According to r2SCAN, Cu₆Sr₂P₅ (#139) has an intrinsic London penetration depth of 76 nm, a ξ0 (clean limit, r2SCAN + any SOC correction) of 3797 nm, a λ⟨ω²⟩ (r2SCAN, with any SOC correction) of 128 meV² and a logarithmic average phonon frequency ω_log in r2SCAN, including any spin-orbit correction of 11.4 meV.